DD-PBE0 on HSE06 geometries run on HfZrO4 (space group Pc), F on O's site next to N on O's site, polar orthorhombic phase, Hf and Zr in alternate (001) planes, charge -1, spin 1/2, on the O site with 1 Hf and 2 Zr at a mean 2.11 Å and the O site with 2 Hf and 2 Zr at a mean 2.19 Å, about C1 symmetry, nucleus: O with 2 Zr at 2.01 to 2.20 Å and 1 Hf at 2.08 Å, 2.2 Å from the atom with the most spin finished: isotropic ¹⁷O hyperfine coupling a = -5.09 MHz, axial ¹⁷O hyperfine coupling b (A∥ = a + 2b) = -3.71 MHz, quadrupole coupling eQVzz/h of ¹⁷O = 1.80 MHz, net spin on the atom (in its Voronoi cell) = 0.056 electrons
DFT (PBEsol) run on H-terminated Si(100)-(2×1) (one H per dimer atom), band of the twist of CH2 bonded to C and Si (mixed with the rock of CH3 bonded to C; the higher in wavenumber of 2 such; one mode per cell) at the reacting site after the step Si-H* + Si(nPr)Cl3 → Si-Si(nPr)Cl2* + HCl, 1.2 nm² cell (remark: not checked against measurements; the product may have lower forms) finished: infrared intensity (per cell, field normal to the surface) = 0.8 km/mol
HSE06 on r²SCAN geometries run on amorphous indium gallium zinc oxide with an atomic ratio of In:Ga:Zn = 4:1:1, O atom (bonded to 1 In, 2 Ga and 1 Zn; 3.97 Å from the defect) at interstitial H (charge +1; as a hydroxyl; nearest metals In at 2.5 Å, Zn at 2.5 Å, In at 2.6 Å, In at 2.8 Å and In at 3.0 Å) (remark: such values missed their lab check; a learned potential made the glass) finished: quadrupole coupling C_Q of ¹⁷O = -2.81 MHz
RPBE on rescaled r²SCAN geometries run on hafnium metal (space group P63/mmc), F bound to a monovacancy, F next to 3 Hf (remark: not checked against measurements) finished: binding energy of interstitial F to the vacancy (positive if they attract, without zero-point energy) = 0.86 eV, binding energy of interstitial F to the vacancy (positive if they attract, with zero-point energy from r2SCAN) = 0.86 eV